DFT results

Coᵢ diffusion in 4H-silicon carbide [P6₃mc, hexagonal] (path: the lowest for long-range travel within one plane, charge 0) was studied in DFT-HSE06 (remark: the supercell may bias an open shell's anisotropy; not checked against measurements), where its lowest principal value of the saddle's elastic dipole less the ground state's orientation average (positive if it expands the crystal) equals -1.6 eV, its middle principal value of the saddle's elastic dipole less the ground state's orientation average (positive if it expands the crystal) equals 10.0 eV and its highest principal value of the saddle's elastic dipole less the ground state's orientation average (positive if it expands the crystal) equals 13.6 eV.
Cuᵢ diffusion in monoclinic hafnia (path: the lowest for long-range travel within one plane, charge +1) was studied in DFT-PBEsol (remark: not checked against measurements), where its lowest principal value of the saddle's elastic dipole less the ground state's orientation average (positive if it expands the crystal) equals -2.2 eV, its middle principal value of the saddle's elastic dipole less the ground state's orientation average (positive if it expands the crystal) equals 13.4 eV and its highest principal value of the saddle's elastic dipole less the ground state's orientation average (positive if it expands the crystal) equals 17.3 eV.
Vacancy-mediated gallium diffusion on the aluminum sublattice in θ-aluminum oxide [C2/m, monoclinic] (path: the lowest for long-range travel along one line, charge -3) was studied in DFT-r2SCAN (remark: a rival form or path lies close; not checked against measurements), where its lowest principal value of the saddle's elastic dipole less the ground state's orientation average (positive if it expands the crystal) equals -5.4 eV, its middle principal value of the saddle's elastic dipole less the ground state's orientation average (positive if it expands the crystal) equals -4.0 eV and its highest principal value of the saddle's elastic dipole less the ground state's orientation average (positive if it expands the crystal) equals 6.5 eV.